First-principles data

[HISS] interstitial C near the SiO2/4H-SiC interfaces on both polar faces (model 3), 5.0 Å deep in a-SiO2 on C-face 4H-SiC (000-1), interface 2, bonded to 1 O and 1 Si in charge state +2, to 1 O and 2 Si in charge state -2 (remark: one site in one model; one charge is only metastable; includes a wider rearrangement of the stack; the same calculation in HSE06 missed its lab check): (0/-1) charge transition level above the VBM of 4H-SiC = 3.91 eV